Calculated properties

We ran r2SCAN on interstitial H in amorphous InGaZnO4 of low density (4.75 g/cm³) (charge -1, with H bonded to Ga at 1.61 Å, In at 2.21 Å, and 2.68 Å from the nearest O) (remark: a learned potential made the glass; this method's wavenumbers just missed their lab check) and found that its highest harmonic wavenumber of H is 1720 cm-1 and its Bader charge of H is -0.44 e.